Computed values

SnS2 (space group R-3m), +1.6% biaxial strain in the (0001) plane by N12-SX → calculated smallest direct gap 2.510 eV [measured: unstrained SnS2 (CdI2 type, P-3m1): smallest direct gap = 2.88 eV (single crystal, forbidden direct transitions, optical absorption)]
NaAgPo (space group P4/nmm) by DFT-HSE06 → calculated smallest direct gap 0.265 eV
AgInZrSe3 (space group P2_1/m, #11) by DFT-PBEsol → calculated smallest direct gap 0.213 eV
SrMgOTe (space group P6_3mc, #186) by DFT-HSE06 → calculated smallest direct gap 3.095 eV, hole mass (harmonic mean over directions) 0.461 m_e, shear modulus (Hill average) 24.50 GPa, Young's modulus (Hill average) 62.64 GPa, elastic constant C11 81.21 GPa, elastic constant C12 35.20 GPa